amorphous InGaZnO4 quenched at 3 K/ps, H atom (neighbours Zn at 1.62 Å (which has 3 O), In at 2.11 Å (6 O); nearest O at 2.48 and 2.64 Å) at an O vacancy with one H 2.2 Å away (charge -1; as H on metal; the missing O was bonded to 2 Ga and 1 Zn; the metals nearest to the vacant site are Ga at 1.6 Å, Ga at 1.6 Å, Zn at 2.1 Å, Ga at 3.2 Å and Zn at 3.4 Å) | LAK on r²SCAN geometries (remark: such values missed their lab check, which had only other elements; a learned potential made the glass; metals trap two of the electrons, and in HSE06 such forms are almost never as stable as charge +1) | C_Q(²H) 0.047 MHz | ηQ 0.43
α-cristobalite SiO2(101) with 4.9 single silanols per nm², reaction O-Si(NMe2)3* + H2O → O-Si(NMe2)2(OH)* + HNMe2 (co-reactant's ligand exchange; following O-H* + Si(NMe2)4 → O-Si(NMe2)3* + HNMe2; the grafted Si is bonded to one O of the surface), 1.63 nm² cell | transition-state theory on rev-vdW-DF2//r²SCAN+rVV10 (remark: r2SCAN+rVV10 missed its lab check on barriers) | log_10 r for barrier crossing from the gas phase (r in s⁻¹ per unoccupied site, p = 1 Torr, T = 100 °C) -5.7 | log_10 r for barrier crossing from the gas phase (r in s⁻¹ per unoccupied site, p = 1 Torr, T = 200 °C) -4.3 | log_10 r for barrier crossing from the gas phase (r in s⁻¹ per unoccupied site, p = 1 Torr, T = 300 °C) -3.4 | log_10 r for barrier crossing from the gas phase (r in s⁻¹ per unoccupied site, p = 1 Torr, T = 400 °C) -2.8 | log10 of the first-order rate constant in s⁻¹ for barrier crossing from the adsorbed state at 100 °C -3.1 | log10 of the first-order rate constant in s⁻¹ for barrier crossing from the adsorbed state at 200 °C 0.0
fluorinated monoclinic ZrO2(001), with 7.5 bridging F per nm², Cl atom (bonded to Zr of the surface) of reacted SiMe3Cl (split into C3H9Si (on O) and Cl (on Zr)), coverage 0.93 per nm² | r²SCAN on r²SCAN+rVV10 geometries (remark: other products may be lower) | ground-state Bader charge of Cl -0.65 e | Cl Bader charge (core-hole state, incl. hole charge) 0.06 e | Bader electrons gained by the adsorbate upon core-hole creation (overestimates the charge transfer) 0.24
cubic CdTe, defect pair of chlorine substituting for tellurium and hydrogen at an interstitial site, charge 0, atom: Cd with 1 H at 1.87 Å, 3 Te at 2.84 to 2.97 Å and 1 Cl at 3.50 Å, 1.9 Å from the defect | HSE06 ΔSCF on r²SCAN geometries (remark: such values missed their lab check, which had only other elements) | Cd 3d core-level shift (CLS) referenced to the ideal bulk crystal -0.01 eV
bilayer of ZrSSe (S-Zr-Se from the bottom) on ZrSSe (Se-Zr-S from the bottom) midway between AcB CaB and AcB AbC stacking, sites lettered from the bottom, anions in capitals | optB86b-vdW (remark: not checked against measurements; sensitive to the choice of valence shells) | energy relative to AcB CaB stacking 11.95 meV per unit cell | distance from the top atomic plane of the lower layer to the bottom atomic plane of the upper layer 3.079 Å
Al in Fm-3m, randomly placed Ti atoms on Al sites, 5.8 per 100 lattice sites | DFT (PBEsol) | typical nearest-neighbour Ti–Ti separation 3.54 Å | typical shortest Ti–Al distance for each Ti atom 2.77 Å | typical nearest-neighbour Al–Al separation 2.80 Å
Mg,Nb-codoped polar orthorhombic HfO2 (Pca2₁) with 6.25% Mg and 12.5% Nb on the cation sites, stress-free, one quasi-random Hf26Nb4Mg2O64 cell, single domain, axis 1 the long one and 3 along the polarization as counted from fluorite | HSE06 hybrid DFT (remark: not checked against measurements) | piezoelectric tensor component d33 -1.7 pm/V | piezoelectric tensor component d31 -8.4 pm/V | piezoelectric tensor component d32 -1.4 pm/V | piezoelectric tensor component d15 -5.7 pm/V | piezoelectric tensor component d24 6.2 pm/V | effective piezoelectric coefficient d33,f of a clamped film along c -3.79 pm/V
amorphous In2O3, O atom (neighbours In at 2.20 Å (which has 4 O), In at 2.23 Å (6 O), In at 2.32 Å (5 O), In at 2.42 Å (5 O); 2.43 Å from the defect) at an O vacancy holding one H (charge +1; as H on metal; the missing O was bonded to 3 In; nearest metals In at 2.1 Å, In at 2.2 Å, In at 2.3 Å, In at 3.1 Å and In at 3.2 Å) | LAK ΔSCF on r²SCAN geometries (remark: not checked against measurements; a learned potential made the glass; without the cell's charged background, about 0.2 eV higher per unit of positive charge) | ΔEB(O 1s) with respect to the pristine-film O average -0.35 eV
non-crystalline In–Ga–Zn oxide with [In]:[Ga]:[Zn] = 3:2:1, Ga atom (bonded to 4 O; 3.55 Å from the defect) at an O vacancy holding one H (charge -1; as H on metal; the missing O was bonded to 1 In and 2 Ga; nearest metals Ga at 1.8 Å, In at 2.4 Å, Ga at 2.8 Å, In at 3.4 Å and Ga at 3.5 Å) | r2SCAN meta-GGA (remark: not checked against measurements; a learned potential made the glass; it may ionize in a larger cell; metals trap two of the electrons, and in HSE06 such forms are almost never as stable as charge +1; without the cell's charged background, about 0.2 eV higher per unit of positive charge; with the core hole its sign may differ) | initial-state Ga 1s core-level binding energy shift relative to the Ga average in the defect-free film -0.10 eV | initial-state contribution to the Ga 1s binding energy shift, referenced to the same atom with no defect present -0.03 eV
[Co(CH2N5)(CH3N5)(OH)(H2O)3]+ in aqueous media, octahedral, singlet, ligand bound by 2 ring N, protonated at ring N; ligand, in any protonation state: 5-aminotetrazolate | B3LYP-D4/C-PCM with no outer waters | harmonic frequency of the highest-energy normal mode 3791 1/cm
a shorted capacitor of polar (Pca21) Hf0.5Zr0.5O2 (001) between Mo(111) electrodes, 8 cation planes thick, ordered alloy, bcc Mo strained to fit the film, abrupt single-domain model, polarization counted from cubic fluorite | RPBE on r²SCAN+rVV10 geometries (remark: the same calculation in r2SCAN+rVV10 missed its lab check; the electrode is strained by up to 6.3%; an electrode reconstructed; includes any change in the interface's bonding) | change in electron barrier height on polarisation reversal (pointing away from the electrode minus towards it) -1.05 eV
anatase TiO2 (I41/amd) doped with Zr on 3.12% of the Ti sites (9.1×10²⁰ cm⁻³), periodic array of neutral dopants, at the undoped r2SCAN lattice | r2SCAN meta-GGA (remark: not checked against measurements) | mean stress-free linear lattice strain 0.267 % | fractional change in the c lattice constant if the supercell were relaxed 0.455 % | lattice strain perpendicular to the c axis upon cell relaxation 0.173 % | ratio of linear lattice strain to dopant concentration, ε/N 2.92 Å^3 | calculated strain-induced band-gap shift (dopant lattice strain only) 0.001 eV
N vacancy with added H and F near the interface of Si3N4 on Si(001), 0.1 Å into the Si from interface 1 | HISS (remark: one site in one model; the same calculation in HSE06 missed its lab check) | (+1/0) charge transition level above the Si VBM 0.83 eV
TiSi2 in Fddd, P trapped at a vacancy of Si | RPBE on rescaled r²SCAN geometries (remark: not checked against measurements; the lowest interstitial has a host atom off its site, which may take a high barrier to reach; in the undisturbed crystal it would dissolve less, bind to vacancies more strongly and perhaps move faster) | log10 of the vacancy-to-host-atom ratio at which half of the phosphorus is trapped at 100 °C -64.8 | log10 of the vacancy-to-host-atom ratio at which half of the phosphorus is trapped at 400 °C -35.7 | log10 of the vacancy-to-host-atom ratio at which half of the phosphorus is trapped at 800 °C -22.2
vapor-phase ligand metathesis of AlH2(CH3) with BH3 giving AlH3 and BH2CH3 | collision-limit rate theory on ωB97M-V//ωB97X-D3(BJ) (remark: not checked against measurements; no saddle was found, and the real rate may be far lower; the pair may be trapped as a complex) | log10 k∞ at 100 °C (upper limit, k∞ in cm³ molecule⁻¹ s⁻¹) -9.2 | log10 k∞ at 200 °C (upper limit, k∞ in cm³ molecule⁻¹ s⁻¹) -9.1 | log10 k∞ at 300 °C (upper limit, k∞ in cm³ molecule⁻¹ s⁻¹) -9.1 | log10 k∞ at 400 °C (upper limit, k∞ in cm³ molecule⁻¹ s⁻¹) -9.1
the reactant complex of the gas-phase abstraction Mo((CH3)3CN)2Cl2 + CH3 → Mo((CH3)3CN)2Cl + CH3Cl, doublet | ωB97X-D3(BJ) | entropy difference ΔS vs. free reactants (298 K, 1 bar) -124.1 J/(mol K) | bond length d_Mo–C of the additional bond between the two reacting species 2.93 Å | Mo-C MBO (additional reactant–reactant bond) 0.27 | net Hirshfeld charge on the first reactant moiety -0.05 e | net unpaired spin population on the atoms from the first reactant 0.15
Si-terminated hexagonal MoSi2(10-11) with one Mo atom 1.7 Å below the surface replaced by Ni | rev-vdW-DF2 | z(Ni) − z(top atoms of clean surface) -2.04 Å | Ni displacement from the ideal lattice site 0.38 Å | Ni–Si nearest-neighbour distance 2.35 Å | net charge on nickel (Bader partitioning) -0.31 e | Δr_max (host atoms) 0.34 Å
wurtzite GaN in P63mc, Fe on Ga's site next to Sn on Ga's site, charge 0, spin 2, about Cs symmetry, nucleus: Fe with 4 N at 2.00 to 2.10 Å, part of the defect and with the most spin | r²SCAN on HSE06 geometries (remark: transition-metal guests' couplings missed their lab check; the orbital term is left out, and may be large) | ⁵⁷Fe isotropic HFC constant -9.42 MHz | ⁵⁷Fe dipolar hyperfine parameter A_dip (A∥ = A_iso + 2A_dip) 4.75 MHz
ZrSiO4 in I41/amd, #141, zinc at an interstitial site | r²SCAN with HSE06 band edges (remark: a lower state may be missing; a charge may not be stable; the host's gap may be too narrow) | (2+/+) charge transition level above the VBM 5.10 eV | (2+/+) charge transition level below the CBM 1.35 eV | (+/0) charge transition level above the VBM 5.12 eV | (+/0) charge transition level below the CBM 1.33 eV
shorted capacitor of polar (Pca21) Hf0.5Zr0.5O2 (001) on Ti-ended TiN(111) and under Ta(110), 8 cation planes thick, ordered alloy, rock-salt TiN and bcc Ta strained to fit the film, abrupt single-domain model, polarization counted from cubic fluorite, polarized away from the top interface | PBEsol on r²SCAN+rVV10 geometries (remark: not checked against measurements; the film became distorted at an interface) | out-of-plane electric field in the film (negative when opposite to the polarization) -3.1 MV/cm
rhombohedral BaTiO3 in R3m, Ru on Ba's site | HSE06 hybrid DFT (remark: not converged with the cell's size; less sure for a partly filled d or f shell; the host's gap is unsure) | (0/-) charge transition level above the VBM 3.21 eV | (0/-) charge transition level below the CBM 0.95 eV
In on As's site near the interface of HfO2 on In-terminated InAs(001), 1.1 Å into the InAs from interface 2, the lower cation-terminated (001) face of InAs against HfO2, at a site bonded to 4 In | HSE06 hybrid DFT (remark: one site in one model; a metastable level; includes a wider rearrangement of the stack; its depth differs with its charge; this method missed its lab check) | Fermi level position above the InAs VBM where the stable charge state changes between +1 and 0 0.19 eV | energy from the +1/0 defect transition level up to the InAs CBM 0.05 eV | ε(+1/0) − E_VBM, a-HfO2 2.34 eV | depth of the (+1/0) defect level below the conduction band edge of amorphous HfO2 3.21 eV
Ta in Im-3m, #229, chromium interstitial migration | PBEsol on r²SCAN geometries (remark: the same calculation in r2SCAN missed its lab check) | maximum saddle-point energy along the path, referenced to the guest atom on a substitutional site 3.62 eV
zinc-blende InP in F-43m, Ir on In's site, in its lowest form at each charge | r2SCAN meta-GGA | relaxation volume of the defect with charge +1, electron chemical potential at the VBM -14.9 Å^3 | relaxation volume in charge state +1 with the Fermi level at the conduction band minimum -1.2 Å^3 | lowest (most negative or least positive) strain derivative of the formation energy among defect orientations, (001) biaxial tension, charge state +1, Fermi level at the valence band maximum 25 meV/% | maximum dE_f/dε over defect orientations for biaxial tensile strain in the (001) plane, q = +1, EF at the VBM 74 meV/% | strain derivative of the defect formation energy for uniaxial stress along [110] (tensile strain positive), charge state +1, EF at the VBM, minimum over defect orientations -15 meV/% | formation energy change per unit tensile strain under [110] uniaxial stress, highest value over orientations, q = +1, EF at the valence band maximum 40 meV/%
β-Si3N4, defect pair of magnesium substituting for silicon and titanium substituting for silicon, charge -1, spin 1/2, about C1 symmetry, nucleus: Mg with 4 N at 1.93 to 2.02 Å, part of the defect, 2.02 Å from the atom with the most spin | r²SCAN on HSE06 geometries (remark: the isotropic part lacks core polarization) | ²⁵Mg isotropic hyperfine coupling constant 2.62 MHz | axial component b of the ²⁵Mg hyperfine tensor (A∥ = A_iso + 2b) -0.14 MHz
alpha-Al2O3, defect pair of silicon substituting for aluminum and hydrogen at an interstitial site, net spin 1 μB at charge -1 and 0 μB at charge -2, in a metastable form at charge -2 | HSE06 hybrid DFT (remark: such values missed their lab check) | emission linewidth at 0 K for hole capture by the -2 charge state 0.82 eV
reaction Ir(hfac)(CO)2* → Ir(CO)2* + hfac* on Ir(111) precovered with 7.4 Si per nm², 1.61 nm² cell, hfac: hexafluoroacetylacetonate | harmonic transition-state theory on optB88-vdW//rev-vdW-DF2 (remark: the same calculation in rev-vdW-DF2 missed its lab check on clean surfaces' barriers; only an estimate, as no saddle converged; may be too fast, as any rise to the separated fragments isn't counted) | log₁₀ of the surface reaction probability per collision from the gas phase at 300 °C 0.0
gas-phase proton-transfer reaction SiH2(CH3)2 + H2 → SiH3CH3 + CH4 | CCSD(T)//ωB97X-D3(BJ) | ΔH of reaction at 298 K -15.2 kJ/mol
amorphous gallium-zinc oxide (1:5 Ga:Zn), Zn atom (with a share of the trapped electrons; neighbours O at 1.92 and 1.95 Å; nearest metal Zn at 2.48 Å; 1.55 Å from the defect) at an O vacancy (charge 0; the missing O was bonded to 4 Zn; nearest metals Zn at 1.5 Å, Zn at 1.5 Å, Zn at 1.9 Å, Zn at 2.4 Å and Zn at 3.4 Å) | HSE06 ΔSCF on r²SCAN geometries (remark: not checked against measurements; a learned potential made the glass) | ΔEB(Zn 2p) with respect to the pristine-film Zn average 0.63 eV
a-In-Sn-Zn-O (In:Sn:Zn = 3:1:2) containing an H_i defect, 145-atom sample no. 6 | HSE06 hybrid DFT (remark: a learned potential made the glass; the activation energy is too high, to judge by measurements on In-Ga-Zn oxides) | Em (long-range, from the deepest site), q = +1 1.24 eV
the reaction HCOOH* → CHOH* + O* on Ru(10-15) precovered with 1.2 chd per nm², 1.69 nm² cell, chd: 1,3-cyclohexadiene | rev-vdW-DF2 | O–C distance in the transition state, breaking bond 1.90 Å | ν‡ (magnitude of the imaginary frequency, fixed slab) 300 1/cm | q_ads(TS), net Bader charge -0.70 e | ΔZPE‡ (forward) -0.04 eV
splitting of surface-bound NiCl2 into surface-bound NiCl and one chlorine adatom on the nickel/silicon-terminated (010) face of NiSi (b the shortest axis, c the longest) | r²SCAN+rVV10//rev-vdW-DF2 (remark: the same calculation in rev-vdW-DF2 missed its lab check; the saddle has no imaginary mode on a rigid slab; it probably has a faster way to split) | transition-state energy relative to the adsorbed reactant 0.05 eV | Ea,app (from the gas-phase reactant) -3.67 eV